Simulation summary

compound & space group & theory & theoretical energy gap [eV] \\
\hline
In3AlN3P & P3m1 & PBEsol & 0.00 \\
Ca2PtPd & Fm-3m & HSEsol & 0.00 \\